First-principles data

Crystal  Space group  Theory  Density of states at the Fermi level [per eV per atom]
AlGa$_8$  P-1, triclinic  DFT-r2SCAN  0.34